DFT results

## Ti4V2O13 (#15)
r²SCAN+rVV10 results
total magnetic moment per atom: 0.0 μ_B/atom

## Sn5SbAs4 (R-3m)
r2SCAN results
ρλ product: 12.0 10⁻¹⁶ Ω m²
best-axis ρλ product: 11.8 10⁻¹⁶ Ω m²
highest ρλ among the transport axes: 12.5 10⁻¹⁶ Ω m²
current spin polarization (I_maj − I_min)/(I_maj + I_min): 0.00 %

## Ba2C6F3 (P-3m1)
r2SCAN results
lowest of the three principal plasma energies: 0.40 eV
plasma frequency anisotropy ωp,mid/ωp,max along the principal axes: 1
solar absorptance of a flat surface: 50 %
visible light transmittance of a film 10 nm thick: 95 %
quasi-static Q_LSPR (−ε1/ε2) at 633 nm: 0.00
R(633 nm): 62 %

## CsInSb4 (Fdd2)
r²SCAN+rVV10 results
crystallographic density Dx: 5.66 g/cm³
energy relative to competing phases: 76 meV/atom
cohesive energy: 2.68 eV/atom

## CsPdH3 (#71)
r²SCAN+rVV10 results
total magnetic moment per atom: 0.0 μ_B/atom

## Sn4GeSi3 (#215)
r2SCAN results
cell volume per atom: 28 A^3/atom

## C54 TiSi2 (Fddd)
r2SCAN results
bulk resistivity at room temperature: 11 μΩ-cm
lab value: resistivity 15 μΩ cm (bulk)

## Ba7HfZr6O21 (#148)
r2SCAN results
shear modulus μ: 102 GPa
modulus of elasticity in tension: 253 GPa

## RbTlAl2O4 (Pbca)
r2SCAN results
formation enthalpy: -2.6 eV/atom

## NiV3O8 (#1)
r²SCAN+U results
bulk modulus B: 149 GPa

## GaAl2C (#166)
r2SCAN results
current spin polarization (I_maj − I_min)/(I_maj + I_min): 0.00 %
smallest principal plasma frequency: 1.23 eV
largest principal plasma frequency: 6.12 eV
ρλ product: 23.1 10⁻¹⁶ Ω m²
best-axis ρλ product: 15.7 10⁻¹⁶ Ω m²
highest ρλ among the transport axes: 350.2 10⁻¹⁶ Ω m²

## CaSiTeO6 (#149), temperature: 300
Boltzmann equation in the hybrid HSE06 results
orientation-averaged phonon thermal conductivity at 300 K calculated with the HSE06 hybrid functional: 13.7 W/(m K)
LTC in the most thermally resistive direction at 300 K from the phonon Boltzmann equation at the HSE06 level: 5.85 W/(m K)
ratio of κL along the most conductive direction to that along the least conductive at 300 K (Boltzmann transport, HSE06): 3.03
average phonon linewidth as a percentage of frequency at 300 K from a BTE calculation at the HSE06 level: 0.90 %
fractional contribution of the wave-like channel to κph at T = 300 K (BTE, HSE06 force constants): 1.00 %

## MgPt2Be2 (#127)
r2SCAN results
crystallographic density Dx: 11.50 g/cm³
energy relative to competing phases: -31 meV/atom
cohesive energy: 4.92 eV/atom
DOS at the Fermi level: 0.21 per eV per atom

## Y4Cr2NbSbO14 (#5)
r²SCAN+U results
absolute ratio of negative- to positive-Grüneisen mode contributions to thermal expansion at 300 K, calculated with r²SCAN+U: 0.00 %
fully quasiharmonic direction-averaged coefficient of linear thermal expansion at 300 K (r²SCAN+U): 8.8 ppm/K

## LuCu6Ta7O22 (#148)
r²SCAN+U results
formation enthalpy: -2.6 eV/atom

## CoAl(BO3)2(01-12) slab (#148), nonmagnetic calculation
r2SCAN results
specific surface energy: 1.8 J/m²